Crystal  Functional  Remark  Si-I bond length in the transition state (breaking bond) [angstrom]  Magnitude of the TS imaginary frequency with the slab atoms held fixed [cm⁻¹]  net adsorbate charge at the transition state from Bader analysis [e]  ZPE(TS) − ZPE(reactant state) [eV]
surface reaction SiCl<sub>2</sub>I_ads → SiCl<sub>2</sub>_ads + I_ads on Ti<sub>5</sub>Si<sub>3</sub>(0001), Si/Ti termination  rev-vdW-DF2  the program warned about an electronic state  4.01  19  -1.39  -0.01